Calculated properties

According to HSE06, Al_{Hf}-Ta_{Hf} in ferroelectric orthorhombic hafnium(IV) oxide has a pairing energy (positive means attraction) for E_F = E_v + E_g/2 of 0.41 eV and a pairing energy (positive means attraction) for neutral defects of 4.06 eV.
At the r²SCAN level, S_{O}-V_{Ga} in beta-gallium sesquioxide (C2/m) (remark: S_O–v_Ga can rearrange into a lower defect; v_Ga can rearrange into a lower defect) shows a pairing energy (positive means attraction) for S_{O}⁰ + V_{Ga}⁰ -> (S_{O}–V_{Ga})⁰ of 4.17 eV, a pairing energy (positive means attraction) for S_{O}⁰ + V_{Ga}¹⁻ -> (S_{O}–V_{Ga})¹⁻ of 2.45 eV and a pairing energy (positive means attraction) for S_{O}⁰ + V_{Ga}³⁻ -> (S_{O}–V_{Ga})³⁻ of 0.69 eV.
At the r²SCAN level, Hf_{Y}-Hᵢ in cubic yttrium sesquioxide (Ia-3) shows a pairing energy (positive means attraction) for Hf_{Y}¹⁺ + Hᵢ¹⁺ -> (Hf_{Y}–Hᵢ)²⁺ of -0.22 eV, a pairing energy (positive means attraction) for Hf_{Y}¹⁺ + Hᵢ¹⁻ -> (Hf_{Y}–Hᵢ)⁰ of 0.33 eV and a pairing energy (positive means attraction) for Hf_{Y}⁰ + Hᵢ¹⁻ -> (Hf_{Y}–Hᵢ)¹⁻ of 0.19 eV.
According to HSE06, Li_{Zn}-V_{Zn} in indium gallium zinc oxide (P2/m) (ordered arrangement of the alloy atoms) (remark: the host may rearrange around Li_Zn–v_Zn(0); the host may rearrange around v_Zn(+1); a lower state of v_Zn(+1) may be missing) has a pairing energy (positive means attraction) for p-type limit, E_F = E_v of -0.08 eV.